First-principles data

When the recoil ejection of Al from the surface of fluorinated (0001) surface of α-Al2O3, with 5.1 terminal and 5.1 bridging F per nm² (Al launched straight out along the surface normal, E_recoil = 24.94 eV, 5×Al-O + 1×Al-F bonds, 3.24 Å under the highest atom, A = 1.37 nm², T = 0 K, one run) is calculated with r2SCAN molecular dynamics, the magnetic moment within the Al's atomic spheres (at 78.66 fs) is 0.00 μB and the magnetic moment within the Al's atomic spheres (at 87.36 fs) is 0.00 μB.